DFT results

Cs2Pb2Cl3Br3 [Pmmm]
functional: DFT-PBEsol
maximum distance from Cl to its first-shell neighbors: 2.795 Å